Formula  Functional  Remark  Ru-F distance in the transition state (breaking bond) [Å]  Net Bader charge on the adsorbate in the transition state [e]  Zero-point correction to the forward barrier [eV]
the reaction RuF* → Ru* + F* on Al/Ru-terminated RuAl(110)  rev-vdW-DF2  the saddle has no imaginary mode on a rigid slab  2.63  -1.39  -0.01